At the RPBE//rev-vdW-DF2 level, C₂H₄* → CH₂CH* + H* on Co/Si-terminated CoSi(100) (remark: not checked against measurements) shows a ΔE_rxn (species adsorbed separately) of 0.27 eV.

According to optB88-vdW//rev-vdW-DF2, the dissociation of adsorbed CHCHCHCH(CH)O into adsorbed CHCHCHCH(C)O and H on Mo(111) (remark: not checked against measurements) has a ΔE_rxn (species adsorbed separately) of -0.67 eV.